DFT results

DFT-LDA predicts that C12Cl8N4O2 in C2/m, monoclinic (remark: doubtful) has an electron band mass of 8.73 m_0.
DFT (PBEsol) predicts that SiC2N4 in Pn-3m, cubic (+2% equibiaxial strain in (001)) has a theoretical Eg of 4.19 eV.
HSE12 predicts that Pt2PdFe3 in P3m1, trigonal has a N(E) within ~0.2 eV of EF of 0.341 states/eV per atom, a spin polarization ratio near the Fermi energy of -26.21 % and a largest single-site spin moment (m_max) of 3.598 μB.
PET-OMat-S (machine-learned potential) predicts that LiSmAg2P2 in P-3m1 has a cell volume per atom of 18.1 Å3/atom.
SCAN predicts that Ti2Sb in P63/mmc, hexagonal has a theoretical Eg of 0.00 eV.
evGW@r2SCAN predicts that YBiCu2Te4 in P2/m, monoclinic has an onset of the high-absorption region (α ≥ 10/μm) of 2.198 eV, a reflectivity at 589 nm of 41.92 %, a refractive index n (λ = 589 nm) of 4.660, an imaginary refractive index (589 nm) of 0.249, a refractive index n (λ = 193 nm) of 1.433 and an imaginary refractive index (193 nm) of 1.972.
DFT-LDA gives LuTlSe2 in R-3m, rhombohedral a cell volume per atom of 25.7 Å3/atom.
DFT (PBEsol) gives ZrVF6 in I4/mmm a formation energy per atom of -3.28 eV per atom.
r2SCAN meta-GGA gives FeRhAu in P4/nmm, tetragonal a net spin moment of 1.18 μB per atom.
DFT (PBEsol) predicts that Ga4Al3PAs6 in R3m, rhombohedral has a reciprocal of the direction-averaged inverse hole effective mass of 0.154 m_0.
MACE-MPA-0 (machine-learned potential) predicts that CoAg in P4/nmm, tetragonal has an elastic modulus C44 of 50.93 GPa, a Voigt-Reuss-Hill Poisson ratio ν_VRH of 0.337, a polycrystalline P-wave velocity of 4.145 km s⁻¹, a speed of sound (shear waves, polycrystal) of 2.055 km s⁻¹ and a ΘD (elastic) of 280.4 K.
r2SCAN meta-GGA predicts that YPdGeSi in Cmcm, orthorhombic (+1.5% equibiaxial strain in (010)) has a cell volume per atom of 18.9 Å3/atom.
DFT (PBEsol) predicts that Gd2PdAl4Si2 in I4/mmm has a formation energy per atom of -0.69 eV per atom.
optPBE-vdW gives LaRuSbO6 in P312, trigonal a cell volume per atom of 14.2 Å3/atom.
GW (G₀W₀@PBE) gives Ge2SnSiO8 in Imm2, orthorhombic a theoretical Eg of 3.97 eV.
vdW-DF-C09 predicts that Zn6SSeTe4 in Cm, monoclinic has a theoretical Eg of 1.24 eV.